First-principles data

According to r2SCAN on r2SCAN+rVV10 geometries, a surface Ru atom (bonded to H and 9 Ru; 1.2 Å below the adsorbate-free surface's top heavy atom) beside intact adsorbed 2,2,6,6-tetramethyl-3,5-heptanedione (enol) on Ru(0001) with a quarter monolayer of atomic oxygen adsorbed at hcp hollows in a (2×2) arrangement (adsorption density 0.57 nm⁻²) has a ground-state QTAIM charge of Ru of 0.01 e and a final-state partial charge on Ru from Bader analysis, including the charge of the core hole of -0.26 e.